First-principles data

crystal, space group, method, "lead of the lowest order, collinear or not, over parallel spins [meV per magnetic atom]"
tetragonal V3O4, #109, r2SCAN+U, 68
hexagonal Zr2Ta2Mn3, #191, r²SCAN, 180
tetragonal ZrTcO4, #109, r²SCAN, 97
tetragonal Cu3MgGe2O8, #96, r2SCAN+U, 7
tetragonal TaMn2Fe6, #141, r²SCAN, 0.0
tetragonal Cu3Be2O5, #131, r2SCAN+U, 16
orthorhombic MnFe6In3GaTiO18, #34, r2SCAN+U, 213
Mn3CrO6, Ia-3, r2SCAN+U, 1